SevenNet-l3i5 (machine-learned potential) predicts that RuTiCa₂Ba₂O₈ (Amm2, No. 38) has a formation enthalpy of -2.48 eV per atom.
DFT-PBE predicts that the (110) surface of CrRu2Si (Fm-3m) (8.3 Å film) (remark: not the ground state; doubtful: it includes the strain energy of another functional's geometry) has a surface energy of 2.35 J/m².
DFT-r2SCAN gives a (100) slab of Cd₂SSe (P4/nmm, No. 129) (10.0 Å thick) a near-Fermi-level density of states (DOS, window half-width ≈ 0.2 eV) of 0.047 states/eV per atom.
DFT-HSE06 predicts that a neutral missing aluminum atom in AlInO₃ (P6₃/mmc, No. 194) (supercell of 30 atoms) has a computed widest band gap in the vicinity of the Fermi level of 2.820 eV, a computed occupied-unoccupied gap of 0.830 eV, a net spin magnetic moment per cell of 3 μB and a largest local magnetic moment (spin contribution) of 0.633 μB.